Simulation summary

r2SCAN+rVV10 gives the ligand transfer F* + Zn(CH3)2 → CH3* + ZnF(CH3), which hands CH3 to a top Al atom (originally bonded to 2 O and 2 F) on amorphous Al$_{2}$O$_{3}$ surface with an F coverage of 7.2 nm⁻² (in-plane supercell area: 1.11 nm2) (remark: this method missed its lab check on barriers; a more strongly bound state lies off this path; one patch of a glass that a learned potential made; the surface is metastable, as it has a lower form) an overall barrier including desorption (largest rise from any state to a later one) of 1.78 eV.